First-principles data

reaction Sb(NH2)3(g) + e⁻ → Sb(NH2)2(g) + NH2⁺(g) + 2e⁻ | r²SCAN-D4//ωB97X-D3(BJ) (remark: not checked against measurements) | thermochemical threshold energy at 0 K: 13.82 eV
thiophene adsorbed on α-quartz SiO2(0001) with 9.7 geminal silanols per nm², coverage 0.70 per nm², intact | r²SCAN+rVV10 (remark: this method missed its lab check) | adsorption energy (negative if bound): -0.38 eV
diamond cubic Si (space group Fd-3m, no. 227), tin–vacancy pair, charge 0, spin 1, about D3d symmetry, nucleus: Sn with 6 Si at 2.86 Å, part of the defect, 2.86 Å from the atom with the most spin | r²SCAN on HSE06 geometries (remark: the ground state is unsure) | net spin on the atom (in its Voronoi cell): -0.034 electrons
interstitial oxygen in amorphous indium gallium zinc oxide (In:Ga:Zn = 3:1:1), at a site where it rests at charge 0 as a peroxide ion, with O bonded to In at 2.11 Å, In at 2.11 Å, and O bonded to Zn at 2.06 Å, In at 2.15 Å, Fermi level at the conduction band minimum, against ½O2 | DD-PBE0 (remark: a learned potential made the glass; not checked against measurements, and a related check on crystals missed; one site in one model) | formation energy (charge 0): 0.72 eV | formation energy (charge -2): -1.55 eV
zincblende SiGe, germanium-site vacancy, an ordered alloy, charge -3, spin 1/2, about C2v symmetry, nucleus: Ge with 4 Si at 2.41 to 2.46 Å, 4.35 Å from the atom with the most spin, mean of 4 alike | DFT-HSE06 (remark: a lower, rearranged state exists; the state is in doubt; the isotropic part lacks core polarization) | principal ⁷³Ge hyperfine value (smallest in size): -5.54 MHz | principal ⁷³Ge hyperfine value (middle in size): -5.57 MHz | principal ⁷³Ge hyperfine value (largest in size): -7.95 MHz
amorphous InGaZnO4 (a-InGaZnO4), O atom (bonded to 3 Ga at 1.86 to 2.00 Å), defect-free, quenched sample 4 | DFT-r2SCAN (remark: such values missed their lab check; a learned potential made the glass) | quadrupole coupling C_Q of ¹⁷O: 3.57 MHz | field-gradient asymmetry η: 0.19
gaseous Ni(CO)(PMe3), name: carbonyl(trimethylphosphine)nickel | ωB97M-V//ωB97X-D3(BJ) (remark: not checked against measurements; the double hybrid and the other functionals disagree) | vertical ionization energy: 6.18 eV | adiabatic ionization energy: 5.88 eV
1T-HfS2 (space group P-3m1, no. 164), germanium at the sulfur position | DD-RSH-CAM (remark: a charge may not be stable) | transition level above valence band (-1/-2): 1.79 eV | transition level below conduction band (-1/-2): 0.26 eV
solid C17H45GeN3Si4 (SMILES CC(C)(C)C1=[N+]([Si](C)(C)C)[Ge-]([N]([Si](C)(C)C)[Si](C)(C)C)[N]1[Si](C)(C)C), molecular crystal, space group P21/c, 4 formula units per primitive cell | r²SCAN-D4//rev-vdW-DF2 (remark: the same calculation in rev-vdW-DF2 missed its lab check on differences between like compounds) | static sublimation energy (no vibrations): 116.3 kJ/mol | sublimation enthalpy at 298 K (estimated as the static energy minus 2RT): 111.4 kJ/mol | D4 dispersion part of the static sublimation energy: 88.5 kJ/mol
O at the asymmetric 35.4° grain boundary (1 -4 1)/(-11 -4 5) (Σ27) in bcc Mo, lowest arrangement found, 3.17 solute atoms per nm² | DFT-r2SCAN (remark: the solute changed the boundary's structure) | shortest O-Mo distance: 2.03 Å | mean Bader charge of the O solute atoms: -1.20 e | mean Voronoi volume of the O solute atoms: 12.2 Å³
the gas-phase dissociation Te(SiMe3)F⁻ (rearranged) → Te(SiMe3) + F⁻ | ωB97M-V//ωB97X-D3(BJ) (remark: not checked against measurements) | dissociation energy at 0 K: 2.04 eV
electron-attachment-induced fragmentation of gaseous Ag(PF3) into PF3⁻ and a neutral silver atom | B2GP-PLYP-D3(BJ)//ωB97X-D3(BJ) (remark: not checked against measurements) | thermochemical threshold energy at 0 K: 0.44 eV
a 3-layer stack of H-MoTe2 in AbA BcB CaC stacking, sites lettered from the bottom, anions in capitals | r²SCAN+rVV10 (remark: not checked against measurements) | interlayer binding energy (per interface): 21.40 meV/Å² | electrostatic potential step (vacuum above minus below): -105.0 mV | out-of-plane 2D polarization (positive upward): -0.930 pC/m
BuSH adsorbed on hydroxylated monoclinic HfO2(-111), with 2.3 terminal OH and 2.3 bridging OH per nm², coverage 0.76 per nm², intact | rev-vdW-DF2//r²SCAN+rVV10 (remark: not checked against measurements) | adsorption energy (negative if bound): -1.06 eV
an O vacancy near the interface of HfO2/SiO2 on Si(001), 0.9 Å into the amorphous SiO2 from interface 4, the lower (001) face of Si against SiO2, at a site bonded to 2 Si | DFT-HSE06 (remark: one site in one model; one charge is only metastable; not converged with the cell's size; this method missed its lab check; includes rebonding) | mass-weighted displacement ΔQ between the charge states (+2/0): 15.7 amu^½ Å
CH3NH2 on the (0001) surface of ruthenium | RPBE//rev-vdW-DF2 (remark: the same calculation in rev-vdW-DF2 missed its lab check) | adsorption energy (negative if bound): -0.63 eV | formation energy (against CH4(g), NH3(g) and H2(g)): 0.53 eV
gaseous SiMe2(NEtMe)⁻, singlet, anion of: (ethylmethylamido)dimethylsilicon | ωB97X-D3(BJ) | Hirshfeld charge on the Si atom: -0.10 e | Hirshfeld charge on each methyl ligand: -0.27 e | Hirshfeld charge on the ethylmethylamido ligand: -0.37 e
an adlayer of SiCl on Si-terminated CoSi2(111), 1.12 nm² cell | rev-vdW-DF2 | work function (0.9 per nm²): 5.21 eV | mean Bader charge per adsorbate (0.9 per nm²): 0.12 e | work function (5.4 per nm²): 4.97 eV | mean Bader charge per adsorbate (5.4 per nm²): 0.04 e | work function (8.1 per nm²): 4.85 eV | mean Bader charge per adsorbate (8.1 per nm²): 0.05 e
amorphous In-Ga-Zn oxide (In:Ga:Zn = 10:1:1), In atom (bonded to 5 O; 2.44 Å from the defect) at interstitial H (charge -1; as a hydroxyl; nearest metals In at 2.4 Å, In at 2.5 Å, In at 2.5 Å, In at 2.6 Å and In at 3.1 Å) | DFT-r2SCAN (remark: such values missed their lab check, which had only other elements; a learned potential made the glass; it may ionize in a larger cell; metals trap two of the electrons, and in HSE06 such forms are almost never as stable as charge +1; includes a lasting rearrangement of the glass) | quadrupole coupling C_Q of ¹¹⁵In: 231 MHz | field-gradient asymmetry η: 0.89
MoI2* → MoI* + I* on the Mo/N-terminated β-Mo2N(001) surface | RPBE//rev-vdW-DF2 (remark: the program warned about an electronic state) | activation barrier from the adsorbed reactant: 0.22 eV
a single Ag adatom on bare AlN(10-10), unreacted with the surface | r²SCAN+rVV10 (remark: this method missed its lab check) | binding energy against the free atom (positive if bound): 1.68 eV
ZrN (space group Fm-3m, no. 225), zinc at the zirconium position, rich limits set by the pure elements or spontaneous vacancies, ignoring other compounds | PBEsol on r²SCAN geometries (remark: not checked against measurements) | solution energy (Zr-rich, Zn from bulk Zn): 3.60 eV | solution energy (N-rich, Zn from bulk Zn): 0.63 eV
a 4-atom Al cluster on graphene, lowest flat-lying form | r²SCAN+rVV10 | shortest Al-Al distance within the cluster: 2.54 Å | shortest distance to a surface C atom: 3.71 Å | net Bader charge on the cluster: 0.08 e | net Hirshfeld spin moment on the cluster: 2.0 μB | adhesion energy against the free cluster frozen in this shape (positive if bound): 0.47 eV
first intermediate in the aqueous cleavage of the Hf-N bond of Hf(OH)3-NH2 (a cluster model of the oxidised surface of a nitride of Hf) by HF2⁻, 3 further explicit waters, etchant at 1 mol/L, a path on which the metal first binds the new group; at this point: with the bond whole and a new group other than water on the metal | ωB97M-V/SMD//B3LYP-D4 | Hf-N Wiberg bond order (bond to the leaving group): 0.32 | intrinsic atomic orbital charge on the central Hf: 1.74 e | intrinsic atomic orbital charge on the leaving N: -0.80 e | Hf-F Wiberg bond order (new bond): 0.61